First-principles data

Calculations on neutral Va_Al (7-fold site) in YPd4Al3 intermetallic in R-3m, #166 (periodic cell with 32 atoms) with HISS yield a density of states within about 0.4 eV of the Fermi level of 0.341 states/eV per atom.
Calculations on Fe_As in Cu3AsS4 in P-43m, #215 (1 of 4 replaced) with PBEsol yield a density of states within about 0.4 eV of the Fermi level of 0.461 states/eV per atom, a spin polarisation near the Fermi level of 8.31 %, a net spin moment of the cell of 2.787 μB and a largest spin moment on one atom of 2.496 μB.
Calculations on Sc_Nb in A15 Nb3In (1 of 24 replaced) with r2SCAN+rVV10 yield a density of states within about 0.4 eV of the Fermi level of 1.097 states/eV per atom.
Calculations on Br_Se (4-fold site) in tungsten aluminum selenide W4AlSe8 in F-43m, #216 (1 of 16 replaced) with mBEEF (remark: doubtful: the cells may differ in a second way, such as a distortion that only some of them made, so their differences needn't come from the stated change) yield a density of states within about 0.4 eV of the Fermi level of 0.421 states/eV per atom.
Calculations on In_Au (next to 10 Au and 2 Sn) in zeta′-Au5Sn (1 of 20 replaced) with HSE06 (remark: doubtful) yield a density of states within about 0.4 eV of the Fermi level of 0.204 states/eV per atom.
Calculations on neutral Va_V in scandium vanadium boride ScV2B6 in P6/mmm, #191 (periodic cell with 27 atoms) with HSE06 yield a density of states within about 0.4 eV of the Fermi level of 0.175 states/eV per atom.
Calculations on Ag_Pd in Pd2AuZn3 intermetallic in P4/mmm, #123 (with 12.5% silver) with PBEsol yield a density of states within about 0.4 eV of the Fermi level of 0.309 states/eV per atom.
Calculations on Zr substituting for Ca in Ca2PdCuP2 in P-6m2 (1 in 18) with r2SCAN+SOC (remark: doubtful) yield a density of states within about 0.4 eV of the Fermi level of 0.239 states/eV per atom.